Calculated properties

crystal & symmetry & case & functional & remark & workfunction [eV] & lab value \\
\hline
tin selenide (SnSe) & - & film, in (110) orientation,, about 11 Å thick, with sulfur in place of the outermost selenium & DFT-PBEsol & doubtful: the k-mesh, or the interpolation on it, may be too coarse & 4.08 & - \\
hafnium nitride (HfN) & P6$_{3}$/mmc, hexagonal & (10-10) surface, film thickness 8.2 Å & DFT-PBE & - & 3.78 & HfN (Fm-3m): work function = 3.7 eV \\
Co2InSb & C2/m & (100) surface, 12.1 Å film & DFT-PBE & - & 3.99 & - \\
GeGa$_{2}$Te$_{4}$ & R3m, rhombohedral & two-dimensional (2D) nanosheet, 2 monolayers & rVV10 & doubtful & 4.94 & - \\
Cr$_{3}$GeN & P-42$_{1}$m, tetragonal & (100) surface, film thickness 7.9 Å & DFT-PBE & doubtful & 3.80 & - \\
rock-salt LaP & Fm-3m & (110) surface, 12.7 Å film & DFT-PBE & - & 3.16 & - \\
PdNiSi$_{2}$ (palladium nickel silicide) & P2$_{1}$, monoclinic & (100) surface, film thickness 4.5 Å & DFT (LDA) & - & 4.99 & - \\
Ag$_{3}$Zn intermetallic & - & film, in (111) orientation,, ca. 9 Å thick & DFT-PBEsol & - & 4.71 & - \\
WRuN & P4/nmm & (100) surface, 5.6 Å film & DFT (r2SCAN) & - & 4.90 & - \\
platinum (Pt) & - & (110) surface, film thickness 12.6 Å & revPBE+SOC & - & 5.04 & work function = 5.5 eV (single crystal, (110) face) \\
VCo3 & I4/mmm & (100) surface, 6.9 Å film & rev-vdW-DF2 & doubtful & 4.79 & - \\
HfZrSe$_{2}$Te$_{2}$ & P2/m, monoclinic & two-dimensional (2D) nanosheet, 2 monolayers & rev-vdW-DF2 & - & 5.14 & - \\
VWCN & R3m, rhombohedral & (11-20) surface, film thickness 9.1 Å & DFT (r2SCAN) & - & 4.43 & - \\
ZrSnSe$_{4}$ (zirconium tin selenide) & P2/m, monoclinic & two-dimensional (2D) nanosheet, 1 layer thick & DFT-PBE & - & 5.72 & - \\
IrCuAl4 & I422 & (100) surface, 6.0 Å film & DFT (r2SCAN) & - & 4.37 & - \\
Ti2CSi & Pmn21 & (100) surface, 7.5 Å film & DFT-PBEsol & - & 3.54 & - \\
MnNiAl2 & P4/mmm & (110) surface, 7.8 Å film & rev-vdW-DF2 & - & 4.84 & - \\
MoRuSi & F-43m & (110) surface, 6.1 Å film & DFT (LDA) & - & 4.38 & - \\
WSn$_{2}$ intermetallic & P6$_{2}$22, hexagonal & (0001) surface, film thickness 5.0 Å & DFT (r2SCAN) & - & 4.45 & - \\
B2 ruthenium aluminide & - & (110) surface, film thickness 12.5 Å & DFT-PBE & - & 4.70 & - \\
ScHf$_{5}$ intermetallic & P-62m, hexagonal & (10-10) surface, film thickness 9.5 Å & DFT (r2SCAN) & - & 3.25 & - \\
antifluorite dirhodium phosphide & - & (111) surface, film thickness 15.8 Å & DFT-PBE & - & 4.69 & - \\
Ag2NiSn & P4/nmm & (100) surface, 8.4 Å film & MS2 & - & 4.46 & - \\
HfTa$_{2}$C$_{3}$ (hafnium tantalum carbide) & P-3m1, trigonal & (10-10) surface, film thickness 8.3 Å & DFT-PBE & - & 4.60 & - \\
Pt$_{2}$STe & R3m, rhombohedral & two-dimensional (2D) nanosheet, 3 monolayers & DFT (LDA) & doubtful & 4.83 & - \\
TiNbRu$_{2}$ intermetallic & Fm-3m, cubic & (110) surface, film thickness 8.9 Å & DFT-PBE & - & 4.44 & - \\
B$_{2}$CTe & P3m1, trigonal & two-dimensional (2D) nanosheet, 1 layer thick & DFT (r2SCAN) & doubtful & 3.01 & - \\
Ni$_{2}$GeSi & Pmn2$_{1}$, orthorhombic & (100) surface, film thickness 3.4 Å & DFT (LDA) & - & 4.67 & - \\
α-bismuth & - & (0001) surface, film thickness 15.3 Å & DFT (LDA) & - & 4.34 & Bi (R-3m): work function = 4.4 eV (average of many determinations) \\
WP2 & C2/m & (100) surface, 7.4 Å film & optB88-vdW & - & 4.97 & - \\
FeSi-type ruthenium monosilicide & - & (001) surface, film thickness 7.0 Å & hybrid DFT (HSE06) & - & 4.77 & - \\
CaB6 & Pm-3m & (110) surface, 11.7 Å film & DFT (r2SCAN) & doubtful: the k-mesh, or the interpolation on it, may be too coarse & 5.16 & CaB6 (Pm-3m): work function = 2.86 eV (thermionic emission) \\